- Cp adsorbed on Sc/Si-terminated ScSi(010) (axes c < a < b): rev-vdW-DF2 nearest surface Sc distance from adsorbate C 2.51 Å, C–C bond length in the adsorbate 1.42 Å